First-principles data

crystal, case, method, remark, result
a-TiO₂ slab with 4.1 surface OH per nm², "reaction O-H* + HfCl4 → O-HfCl3* + HCl at a full inhibitor layer of trimethoxy(propyl)silane (bound by Si(nPr)(OMe)3 + H* → SiC5H13O2* + CH4O; 2.0 per nm²), simulation cell cross-section 1.46 nm²", HSE06-D3(BJ)//r2SCAN+rVV10, not checked against measurements; one patch of a glass that a learned potential made, reaction energy from the separated reactants to the separated products -1.24 eV
gas-phase reaction AlMeF2 → AlMeF + F, -, a collision-limit estimate on ωB97M(2)//PBE0-D3(BJ), not checked against measurements, common logarithm of an upper bound on the high-pressure-limit rate constant in s⁻¹ at 200 °C -54.8; common logarithm of an upper bound on the high-pressure-limit rate constant in s⁻¹ at 300 °C -42.1; common logarithm of an upper bound on the high-pressure-limit rate constant in s⁻¹ at 400 °C -33.3
monoclinic hafnium oxide, "nearest-neighbor Hᵢ–Nᵢ pair, charge -1, spin 1/2, about C1 symmetry, nucleus: Hf with 7 O at 2.12 to 2.30 Å, 1 N at 2.21 Å and 1 H at 2.45 Å, 2.21 Å from the atom with the most spin", HSE, this charge is never the stable one; the isotropic part lacks core polarization, smallest-magnitude principal value of the ¹⁷⁷Hf hyperfine tensor -23.2 MHz; ¹⁷⁷Hf HFC principal value A_ii (second largest in magnitude) -23.8 MHz; principal component of A(¹⁷⁷Hf) with the largest absolute value -25.1 MHz
adsorbate-free Mo(110) paired with beta-Si₃N₄(0001) having 6.0 OH and 6.0 NH per square nanometre, "initial uptake of MoCl5 after the inhibitor acetylacetone (enol) (100 Pa; a full layer wherever it stays), precursor pressure at the surface 10 Pa", transition-state theory on optB88-vdW//r2SCAN+rVV10 (no better than guessing on published processes), "r2SCAN+rVV10 missed its lab check on sticking probabilities; first steps on ideal surfaces, not a film's selectivity; the limits are for a further step that takes 1 s or no time; the slab has a lower form; this approach missed its lab check on selectivity; uptake on Mo(110) is rough; uptake on hydroxylated Si3N4 may be too high", lower bound on log10 of the Mo(110):hydroxylated Si₃N₄ uptake-rate ratio at 250 °C -4.6; lower bound on log10 of the Mo(110):hydroxylated Si₃N₄ uptake-rate ratio at 400 °C -3.4; lower bound on log10 of the Mo(110):hydroxylated Si₃N₄ uptake-rate ratio at 550 °C -5.3; upper limit of log10(uptake rate on Mo(110) / uptake rate on hydroxylated Si₃N₄) at 250 °C 4.1; upper limit of log10(uptake rate on Mo(110) / uptake rate on hydroxylated Si₃N₄) at 400 °C 2.6; upper limit of log10(uptake rate on Mo(110) / uptake rate on hydroxylated Si₃N₄) at 550 °C 2.0
the 180° domain wall on (010) in polar orthorhombic (Pca21) ZrO2, "with the tetragonal pattern kept and the polar layers in register, at +2% biaxial strain across the polar axis", HSE06 on r2SCAN+rVV10 geometries, not checked against measurements, "domain wall energy density 193.4 mJ/m²; E_b for whole-wall migration by one step, oxygen staying within its cation tetrahedron 31.6 mJ/m²"
amorphous WO₃ with 4.1 OH/nm² (model of the native oxide on W), "tricarbonyl(trimethylenemethane)ruthenium adsorbed on a full inhibitor layer of (dimethylamino)trimethylsilane (bound by SiMe3(NMe2) + H* → SiC3H9* + C2H7N; 2.7 per nm²), A = 1.46 nm², P = 10 Pa", transition-state theory on optB88-vdW//r2SCAN+rVV10, not checked against measurements; one patch of a glass that a learned potential made; with estimated vibrations, "log₁₀ of the equilibrium fractional surface coverage of the undissociated molecule at 250 °C, reactions excluded -8.5"
Sc-doped wurtzite GaN with Sc on 8.33% of cation sites, "single-domain (0001) epitaxial film, -1% biaxial strain, alloy modeled by one Ga₄₄Sc₄N₄₈ SQS", r2SCAN+rVV10, not checked against measurements, "piezoelectric modulus e33 0.82 C m⁻²; piezoelectric modulus e31 -0.55 C m⁻²; piezoelectric modulus e15 -0.36 C m⁻²; effective piezoelectric stress coefficient e31,f of a clamped film -0.80 C m⁻²"
"H-terminated Si(100)-(2×1), one H per dimer atom", "etch step H2O2(g) → H2O (near the surface, with no covalent bond to it) + O (on its neighbour Si and a further Si), with the surface's Si-Si parted (the first reaction of H2O2 near the Si-Si back bond of (*Si)2(*SiH)SiH), 1.18 nm^2 surface supercell", RPBE//r2SCAN+rVV10, not checked against measurements, adsorption energy before reaction (negative if bound) 0.14 eV; product energy with respect to the separated reactants -3.98 eV
amorphous InGaZnO4 of low density (5.53 g/cm³), "O atom (bonded to 2 In and 2 Zn; 2.92 Å from the defect) at interstitial H (charge -1; as H on metal; nearest metals Zn at 1.8 Å, In at 1.9 Å, Ga at 2.6 Å, Zn at 2.7 Å and Ga at 3.4 Å)", r²SCAN, "not checked against measurements; a learned potential made the glass; usually not the lowest form at this charge; without the cell's charged background, about 0.2 eV higher per unit of positive charge; with the core hole its sign may differ", "initial-state oxygen 1s core-electron binding energy minus its mean value in the film without defects -0.21 eV; initial-state contribution to the O 1s binding energy shift, referenced to the same atom with no defect present 0.26 eV"
the reaction SiF3* → SiF2* + F* on Mo(321), -, RPBE//rev-vdW-DF2, not checked against measurements, ΔE_r (each adsorbed species calculated separately) -0.74 eV
"Mg-doped m-Hf₀.₅Zr₀.₅O₂ (P21/c), 6.25 cat% Mg, with 3.12% compensating O vacancies", "coherent with the (001) plane of the polar phase at 0% biaxial strain, in its own most stable orientation, one SQS supercell (Hf₁₅Zr₁₅Mg₂O₆₂)", r2SCAN+rVV10, -, average Bader charge of Mg 1.77 e; average Bader charge of Hf 2.71 e; average Bader charge of Zr 2.67 e; average Bader charge of O -1.36 e
amorphous SiO2 with 4.1 OH per nm², "reaction C2H5O* + H* → EtOH at a full inhibitor layer of ethanol (bound by EtOH + OH* → C2H5O* + H2O; 3.4 per nm²), 1.45 nm² cell", r2SCAN+rVV10, this method missed its lab check on layers' densities and losses; one patch of a glass that a learned potential made; the slab has a lower form, "reaction energy ΔE, products fully separated 2.22 eV"